Calculated properties

YCl$_{2}$F (P6$_{3}$/mmc) was studied in r2SCAN+rVV10, where its calculated minimum vertical gap between the valence and conduction bands equals 4.91 eV. VPdAs (P4/nmm) was studied in DFT-r2SCAN, where its net magnetization equals 0.67 μB per atom. Ta$_{5}$ReOs$_{4}$ intermetallic (R$\bar{3}$m) (no spin) was studied in DFT-PBE, where its formation enthalpy equals -0.26 eV atom⁻¹. Within DFT-r2SCAN, BeAl$_{2}$GeO$_{6}$ (Pmn2$_{1}$) is found to have a modulus of rigidity of 139 GPa and an elastic modulus of 345 GPa.